Within r²SCAN, Pb₄CdTe₅ [P-6m2] (remark: doubtful: the gap is so narrow that the bands may be inverted) is found to have an average electron effective mass of 0.30 mₑ.
Ga2Te5 [Cmc21] was studied in rev-vdW-DF2 (remark: doubtful), where its average electron effective mass equals 0.22 mₑ.
Within r²SCAN, KAg₂PCl₆ [R3] (+3% biaxial strain parallel to (0001)) (remark: doubtful) is found to have an average electron effective mass of 1.87 mₑ.
MgZnNa₄Si₂Se₈ [Amm2] (under 2 GPa pressure) was studied in r²SCAN, where its average electron effective mass equals 0.24 mₑ.
Ba₂ZnO₃ [Immm] (uniaxial [100] strain of -1%) was studied in GLLB-SC, where its average electron effective mass equals 0.50 mₑ.
Within r²SCAN+D3(BJ), C₇H₈Te [P2₁] (remark: doubtful) is found to have an average electron effective mass of 2.52 mₑ.
Within rVV10, C22H14N2O2S [C2/c] (+1.6% biaxial strain in the (100) plane) (remark: doubtful) is found to have an average electron effective mass of 4.23 mₑ.
SrIn2SnO6 [R-3] was studied in MS1, where its average electron effective mass equals 0.34 mₑ.
Within r²SCAN, Ba₂ZrS₂Te₂ [I4/mmm] (remark: doubtful: the gap is so narrow that the bands may be inverted) is found to have an average electron effective mass of 0.30 mₑ.
S [P3₂21] ((11-20)-plane biaxial strain: +4.5%, cell clamped out of plane) was studied in rev-vdW-DF2 (remark: doubtful: it relaxed to a cell whose proportions differ from the given one's by over 8%), where its average electron effective mass equals 0.55 mₑ.
Within HSE06+D3(BJ), C16H6S6 [C2/c] (at 3 GPa) is found to have an average electron effective mass of 2.11 mₑ.
MgCd₂Zn₃S₆ [P3m1] (+2% biaxial strain parallel to (11-20)) was studied in GGA-PBEsol, where its average electron effective mass equals 0.16 mₑ.
Within rVV10, C₁₈H₁₂N₂S₂ [C2] is found to have an average electron effective mass of 3.09 mₑ.
Al2GaPAs2 [Imm2] (+6.75% shear strain between [100] and [001]) was studied in rev-vdW-DF2 (remark: doubtful), where its average electron effective mass equals 0.20 mₑ.
BeGePSb [Cc] was studied in HISS, where its average electron effective mass equals 0.30 mₑ.
UBi₂O₆ [P-3m1] (+3% biaxial strain parallel to (0001)) was studied in r²SCAN+D4, where its average electron effective mass equals 3.89 mₑ.
C₁₂H₁₀P₂Te₂ [P1] (under 2 GPa pressure) was studied in LDA, where its average electron effective mass equals 2.20 mₑ.
Within GGA-PBEsol, Ca₃Ga₃Sn₂VO₁₄ [P321] (remark: doubtful) is found to have an average electron effective mass of 1.48 mₑ.
Within SCAN+rVV10, ordered Mg₀.₅Hg₀.₅Te [C2/c] (remark: doubtful) is found to have an average electron effective mass of 0.36 mₑ.
Within HSE06+D3(BJ), C₂H₆Cl₅TaTe [Cmc2₁] (remark: doubtful) is found to have an average electron effective mass of 4.74 mₑ.
Within LDA, C₇H₃IN₄ [P2₁] (under 1.5 GPa pressure) (remark: doubtful) is found to have an average electron effective mass of 5.00 mₑ.
Within HSE06+D3, C₈H₈N₁₈O₈ [P-1] is found to have an average electron effective mass of 8.95 mₑ.
Within PBEsol+D3(BJ), AsOF [Cc] (+3% biaxial strain parallel to (100)) is found to have an average electron effective mass of 0.86 mₑ.
MgAl₂Se₂S₂ [P-4] was studied in GGA-PBEsol, where its average electron effective mass equals 0.39 mₑ.